Computed values

When NiIrSi in F-43m is calculated with PBEsol, the minimum eigenvalue of the electron-phonon resistivity tensor ρ<sub>e</sub>-ph at 300 K is 4.50 μΩ·cm, the ratio of the resistivity along the least conductive direction to that along the most conductive is 1.00, the electron-phonon resistivity at 77 K in the Ziman approximation is 0.74 μΩ·cm, the phonon-limited temperature coefficient of resistivity α (300 K) is 0.370 % per K, the Drude relaxation time at 300 K is 23.8 fs and the DFT-PBEsol intraband plasma frequency is 6.75 eV.
When the iron gallium boride Fe<sub>6</sub>Ga<sub>2</sub>B in Fm-3m is calculated with PBEsol, the minimum eigenvalue of the electron-phonon resistivity tensor ρ<sub>e</sub>-ph at 300 K is 37.82 μΩ·cm.
When intermetallic YTh<sub>3</sub> in Pm-3m is calculated with PBEsol, the minimum eigenvalue of the electron-phonon resistivity tensor ρ<sub>e</sub>-ph at 300 K is 32.80 μΩ·cm, the ratio of the resistivity along the least conductive direction to that along the most conductive is 1.00, the electron-phonon resistivity at 77 K in the Ziman approximation is 7.18 μΩ·cm, the phonon-limited temperature coefficient of resistivity α (300 K) is 0.341 % per K, the Drude relaxation time at 300 K is 5.7 fs and the DFT-PBEsol intraband plasma frequency is 5.12 eV.
When CrB-type NbB in Cmcm is calculated with r2SCAN, the minimum eigenvalue of the electron-phonon resistivity tensor ρ<sub>e</sub>-ph at 300 K is 8.34 μΩ·cm.
When CaIn2 in P63/mmc is calculated with r2SCAN, the minimum eigenvalue of the electron-phonon resistivity tensor ρ<sub>e</sub>-ph at 300 K is 25.05 μΩ·cm.
We ran PBEsol on the lanthanum copper silicide LaCuSi in P6<sub>3</sub>/mmc and found that its minimum eigenvalue of the electron-phonon resistivity tensor ρ<sub>e</sub>-ph at 300 K is 36.49 μΩ·cm, its ratio of the resistivity along the least conductive direction to that along the most conductive is 3.91, its electron-phonon resistivity at 77 K in the Ziman approximation is 7.93 μΩ·cm, its phonon-limited temperature coefficient of resistivity α (300 K) is 0.362 % per K, its Drude relaxation time at 300 K is 15.9 fs and its DFT-PBEsol intraband plasma frequency is 2.52 eV.
When intermetallic Mg<sub>4</sub>AuHg in Pmc2<sub>1</sub> is calculated with r2SCAN, the minimum eigenvalue of the electron-phonon resistivity tensor ρ<sub>e</sub>-ph at 300 K is 7.84 μΩ·cm.
We ran r2SCAN on La5B2N6 in C2/m and found that its minimum eigenvalue of the electron-phonon resistivity tensor ρ<sub>e</sub>-ph at 300 K is 27.71 μΩ·cm.
We ran r2SCAN on intermetallic Sm<sub>3</sub>Mg<sub>2</sub>In in P-3m1 and found that its minimum eigenvalue of the electron-phonon resistivity tensor ρ<sub>e</sub>-ph at 300 K is 144.28 μΩ·cm.
We ran r2SCAN on CaCu5-type SrCu<sub>5</sub> and found that its minimum eigenvalue of the electron-phonon resistivity tensor ρ<sub>e</sub>-ph at 300 K is 6.78 μΩ·cm.
When NaCl-type scandium monosulphide is calculated with PBEsol, the minimum eigenvalue of the electron-phonon resistivity tensor ρ<sub>e</sub>-ph at 300 K is 24.64 μΩ·cm, the ratio of the resistivity along the least conductive direction to that along the most conductive is 1.00, the electron-phonon resistivity at 77 K in the Ziman approximation is 3.78 μΩ·cm, the phonon-limited temperature coefficient of resistivity α (300 K) is 0.364 % per K, the Drude relaxation time at 300 K is 4.3 fs and the DFT-PBEsol intraband plasma frequency is 6.81 eV.
When the copper zinc germanide Cu<sub>6</sub>ZnGe in P-6m2 is calculated with PBEsol, the minimum eigenvalue of the electron-phonon resistivity tensor ρ<sub>e</sub>-ph at 300 K is 5.15 μΩ·cm, the ratio of the resistivity along the least conductive direction to that along the most conductive is 1.54, the electron-phonon resistivity at 77 K in the Ziman approximation is 1.10 μΩ·cm, the phonon-limited temperature coefficient of resistivity α (300 K) is 0.358 % per K, the Drude relaxation time at 300 K is 14.9 fs and the DFT-PBEsol intraband plasma frequency is 7.00 eV.
We ran PBEsol on Zr2MoIn in P4/mmm and found that its minimum eigenvalue of the electron-phonon resistivity tensor ρ<sub>e</sub>-ph at 300 K is 28.56 μΩ·cm, its ratio of the resistivity along the least conductive direction to that along the most conductive is 1.60, its electron-phonon resistivity at 77 K in the Ziman approximation is 5.58 μΩ·cm, its phonon-limited temperature coefficient of resistivity α (300 K) is 0.356 % per K, its Drude relaxation time at 300 K is 9.2 fs and its DFT-PBEsol intraband plasma frequency is 4.03 eV.
We ran r2SCAN on calcium monocarbide in C2/m and found that its minimum eigenvalue of the electron-phonon resistivity tensor ρ<sub>e</sub>-ph at 300 K is 18.06 μΩ·cm.
We ran PBEsol on the titanium niobium carbide Ti<sub>4</sub>NbC<sub>4</sub> in C2/m and found that its minimum eigenvalue of the electron-phonon resistivity tensor ρ<sub>e</sub>-ph at 300 K is 15.87 μΩ·cm, its ratio of the resistivity along the least conductive direction to that along the most conductive is 1.66, its electron-phonon resistivity at 77 K in the Ziman approximation is 0.95 μΩ·cm, its phonon-limited temperature coefficient of resistivity α (300 K) is 0.504 % per K, its Drude relaxation time at 300 K is 25.0 fs and its DFT-PBEsol intraband plasma frequency is 3.23 eV.
When the thulium scandium sulfide Tm<sub>2</sub>Sc<sub>3</sub>S<sub>6</sub> in C2/m is calculated with r2SCAN, the minimum eigenvalue of the electron-phonon resistivity tensor ρ<sub>e</sub>-ph at 300 K is 23.78 μΩ·cm.
When Dy2Rh3In in P-3m1 is calculated with r2SCAN, the minimum eigenvalue of the electron-phonon resistivity tensor ρ<sub>e</sub>-ph at 300 K is 16.89 μΩ·cm.
When full-Heusler Co<sub>2</sub>MnGe is calculated with PBEsol, the minimum eigenvalue of the electron-phonon resistivity tensor ρ<sub>e</sub>-ph at 300 K is 11.04 μΩ·cm, the mean spin polarisation of the phonon-limited current is 100 %, the magnitude of the mean phonon-limited current spin polarization is 100 % and the max. current spin polarization P<sub>max</sub> over all directions (e–ph scattering only) is 100 %.
We ran PBEsol on ordered Ta<sub>0.5</sub>Nb<sub>0.5</sub>C in R-3m and found that its minimum eigenvalue of the electron-phonon resistivity tensor ρ<sub>e</sub>-ph at 300 K is 16.72 μΩ·cm, its ratio of the resistivity along the least conductive direction to that along the most conductive is 1.11, its electron-phonon resistivity at 77 K in the Ziman approximation is 2.11 μΩ·cm, its phonon-limited temperature coefficient of resistivity α (300 K) is 0.413 % per K, its Drude relaxation time at 300 K is 5.4 fs and its DFT-PBEsol intraband plasma frequency is 7.27 eV.
We ran PBEsol on RhAs in Pnma and found that its minimum eigenvalue of the electron-phonon resistivity tensor ρ<sub>e</sub>-ph at 300 K is 40.59 μΩ·cm, its ratio of the resistivity along the least conductive direction to that along the most conductive is 2.26, its electron-phonon resistivity at 77 K in the Ziman approximation is 8.71 μΩ·cm, its phonon-limited temperature coefficient of resistivity α (300 K) is 0.359 % per K, its Drude relaxation time at 300 K is 9.5 fs and its DFT-PBEsol intraband plasma frequency is 3.11 eV.
We ran PBEsol on intermetallic Pd<sub>5</sub>Cd<sub>2</sub>In in I4/mmm and found that its minimum eigenvalue of the electron-phonon resistivity tensor ρ<sub>e</sub>-ph at 300 K is 5.33 μΩ·cm, its ratio of the resistivity along the least conductive direction to that along the most conductive is 1.38, its electron-phonon resistivity at 77 K in the Ziman approximation is 1.23 μΩ·cm, its phonon-limited temperature coefficient of resistivity α (300 K) is 0.350 % per K, its Drude relaxation time at 300 K is 27.4 fs and its DFT-PBEsol intraband plasma frequency is 5.23 eV.
We ran PBEsol on intermetallic Li<sub>5</sub>MgIn<sub>2</sub> in R-3m and found that its minimum eigenvalue of the electron-phonon resistivity tensor ρ<sub>e</sub>-ph at 300 K is 10.63 μΩ·cm, its ratio of the resistivity along the least conductive direction to that along the most conductive is 1.13, its electron-phonon resistivity at 77 K in the Ziman approximation is 1.74 μΩ·cm, its phonon-limited temperature coefficient of resistivity α (300 K) is 0.376 % per K, its Drude relaxation time at 300 K is 10.9 fs and its DFT-PBEsol intraband plasma frequency is 6.38 eV.
We ran r2SCAN on anti-CdI2-type Ti2O in P-3m1 and found that its minimum eigenvalue of the electron-phonon resistivity tensor ρ<sub>e</sub>-ph at 300 K is 12.34 μΩ·cm.
We ran PBEsol on the vanadium molybdenum carbide VMo<sub>2</sub>C<sub>2</sub> in R-3m and found that its minimum eigenvalue of the electron-phonon resistivity tensor ρ<sub>e</sub>-ph at 300 K is 20.84 μΩ·cm, its ratio of the resistivity along the least conductive direction to that along the most conductive is 1.93, its electron-phonon resistivity at 77 K in the Ziman approximation is 2.42 μΩ·cm, its phonon-limited temperature coefficient of resistivity α (300 K) is 0.420 % per K, its Drude relaxation time at 300 K is 7.6 fs and its DFT-PBEsol intraband plasma frequency is 5.10 eV.
When B1 hafnium(III) nitride is calculated with r2SCAN, the minimum eigenvalue of the electron-phonon resistivity tensor ρ<sub>e</sub>-ph at 300 K is 15.64 μΩ·cm.
When NiAs-type scandium monotelluride is calculated with PBEsol, the minimum eigenvalue of the electron-phonon resistivity tensor ρ<sub>e</sub>-ph at 300 K is 34.37 μΩ·cm, the ratio of the resistivity along the least conductive direction to that along the most conductive is 1.58, the electron-phonon resistivity at 77 K in the Ziman approximation is 7.85 μΩ·cm, the phonon-limited temperature coefficient of resistivity α (300 K) is 0.357 % per K, the Drude relaxation time at 300 K is 10.3 fs and the DFT-PBEsol intraband plasma frequency is 3.23 eV.
We ran PBEsol on Ti3GaN in Cmcm and found that its minimum eigenvalue of the electron-phonon resistivity tensor ρ<sub>e</sub>-ph at 300 K is 14.87 μΩ·cm, its ratio of the resistivity along the least conductive direction to that along the most conductive is 5.41, its electron-phonon resistivity at 77 K in the Ziman approximation is 2.54 μΩ·cm, its phonon-limited temperature coefficient of resistivity α (300 K) is 0.410 % per K, its Drude relaxation time at 300 K is 12.8 fs and its DFT-PBEsol intraband plasma frequency is 3.70 eV.
When the calcium nickel ruthenium boride Ca<sub>3</sub>Ni<sub>6</sub>RuB<sub>2</sub> in R-3m is calculated with r2SCAN, the minimum eigenvalue of the electron-phonon resistivity tensor ρ<sub>e</sub>-ph at 300 K is 31.13 μΩ·cm.
We ran PBEsol on Ba2In7Ge in P-4m2 and found that its minimum eigenvalue of the electron-phonon resistivity tensor ρ<sub>e</sub>-ph at 300 K is 24.51 μΩ·cm, its ratio of the resistivity along the least conductive direction to that along the most conductive is 5.82, its electron-phonon resistivity at 77 K in the Ziman approximation is 7.65 μΩ·cm, its phonon-limited temperature coefficient of resistivity α (300 K) is 0.340 % per K, its Drude relaxation time at 300 K is 9.4 fs and its DFT-PBEsol intraband plasma frequency is 3.92 eV.
We ran PBEsol on the barium nickel germanide BaNiGe in Pnma and found that its minimum eigenvalue of the electron-phonon resistivity tensor ρ<sub>e</sub>-ph at 300 K is 79.10 μΩ·cm, its ratio of the resistivity along the least conductive direction to that along the most conductive is 2.57, its electron-phonon resistivity at 77 K in the Ziman approximation is 23.48 μΩ·cm, its phonon-limited temperature coefficient of resistivity α (300 K) is 0.349 % per K, its Drude relaxation time at 300 K is 10.0 fs and its DFT-PBEsol intraband plasma frequency is 2.04 eV.
When ScRh<sub>6</sub>SiP<sub>3</sub> in P-6 is calculated with PBEsol, the minimum eigenvalue of the electron-phonon resistivity tensor ρ<sub>e</sub>-ph at 300 K is 101.01 μΩ·cm, the ratio of the resistivity along the least conductive direction to that along the most conductive is 1.04, the electron-phonon resistivity at 77 K in the Ziman approximation is 16.12 μΩ·cm, the phonon-limited temperature coefficient of resistivity α (300 K) is 0.370 % per K, the Drude relaxation time at 300 K is 7.4 fs and the DFT-PBEsol intraband plasma frequency is 2.52 eV.
When the zirconium rhodium silicide Zr<sub>4</sub>RhSi in Cmmm (spin-orbit: if heavy) is calculated with r2SCAN, the minimum eigenvalue of the electron-phonon resistivity tensor ρ<sub>e</sub>-ph at 300 K is 102.77 μΩ·cm, the ratio of the resistivity along the least conductive direction to that along the most conductive is 3.71, the r2SCAN Ziman electron-phonon resistivity at 77 K, SOC-corrected where applicable is 36.56 μΩ·cm, the temperature coefficient of the phonon-limited resistivity at 300 K (r2SCAN, with any spin-orbit correction) is 0.347 % per K, the electron transport relaxation time τ<sub>tr</sub> at 300 K (Drude model, r2SCAN, incl. any SOC correction) is 4.5 fs and the ω<sub>p</sub> (r2SCAN + SOC correction, if any) is 2.45 eV.